r²SCAN run on La4PdAu [P4/mcc] finished: quadrupole coupling size (Pd) = 48.7 MHz, highest NQR line (Pd) = 14.6 MHz
r²SCAN run on VCoRhZn [F-43m] finished: colour CIELAB (L*) = 84, colour CIELAB (a*) = -1, colour CIELAB (b*) = 2, colour CIELAB (C*) = 2
r²SCAN run on CsPr(SO₄)₂ [Pnna, orthorhombic] finished: hole mass (along a) = 2.6 m_e, hole mass (along c) = 4.8 m_e
r²SCAN run on Sc₄PtAu₂Zn [R-3m, rhombohedral] finished: elastic constant (C11) = 177 GPa, elastic constant (C12) = 90.3 GPa, elastic constant (C13) = 71.9 GPa, elastic constant (C33) = 185 GPa, elastic constant (C44) = 36.2 GPa, elastic constant (C14) = -9.3 GPa
r2SCAN+U run on Cu2FeScO4 [P-3m1] finished: electrons per atom (filled shells, Cu 3d) = 9.6, band centre from the valence band top (filled shells, Cu 3d) = -1.42 eV, electrons per atom (filled shells, Fe 3d) = 5.7, band centre from the valence band top (filled shells, Fe 3d) = -6.97 eV, electrons per atom (filled shells, Sc 3d) = 1.2, band centre from the valence band top (filled shells, Sc 3d) = -4.55 eV
r²SCAN run on Mg₁₄NiBi [P-6m2, hexagonal] finished: volume = 21.6 Å³/atom
r2SCAN+U+rVV10 run on TlMnInBr₄ [P2₁/m, monoclinic] finished: hole mass (at 5° from c) = 1.3 m_e, hole mass (along b) = 2.0 m_e, hole mass (at 5° from the normal to the bc plane) = 3.0 m_e
r²SCAN run on SrFe₅P₃ [Cmcm, orthorhombic] finished: largest spin moment within a sphere = 2.64 μB, best other order less best altermagnet = -20 meV per magnetic atom